First-principles data

| compound | system | method | remark | result |
|---|---|---|---|---|
| alpha-cristobalite SiO₂ (101) surface carrying 4.9 × 10¹⁴ single silanols/cm² | band of the O-H stretch of weakly hydrogen-bonded OH bonded to Si (3 modes per cell) at the reacting site after the step O-SiMe3* + WF6 → O-WF5* + SiMe3F (earlier: SiMe3(NMe2) binds at O-H and loses NMe2 as HNMe2), 1.6 nm² cell | r2SCAN+rVV10 | such values missed their lab check in r2SCAN+rVV10; the product may have lower forms | position of the band's lowest-lying mode in the harmonic approximation 3748 cm-1; upper end of the band's harmonic frequency range 3757 cm-1 |
| Si(100)-(2×1), with one H on each dimer atom | band of the antisymmetric C-H stretch of CH3 bonded to O (4 modes per cell) at the reacting site after the step Si-H* + SiPh(OMe)3 → Si-SiPh(OMe)2* + MeOH, 1.2 nm² cell | r2SCAN+rVV10 | the product may have lower forms | position of the band's lowest-lying mode in the harmonic approximation 3044 cm-1; upper end of the band's harmonic frequency range 3091 cm-1; harmonic vibrational frequency for an electric field normal to the surface 3053 cm-1; harmonic wavenumber ν̃ probed by an in-plane electric field 3067 cm-1 |
| hydroxylated α-Al₂O₃(0001) surface with 15.3 bridging OH groups per nm² | band of the umbrella of CH3 bonded to Si (2 modes per cell) at the reacting site before the step O-H* + O-SiMe2(NMe2)* → (O)2SiMe2* + HNMe2 (earlier: SiMe2(NMe2)2 binds at O-H and loses NMe2 as HNMe2), 1.4 nm² cell | r2SCAN+rVV10 | such values missed their lab check in r2SCAN+rVV10 | position of the band's lowest-lying mode in the harmonic approximation 1242 cm-1; upper end of the band's harmonic frequency range 1254 cm-1 |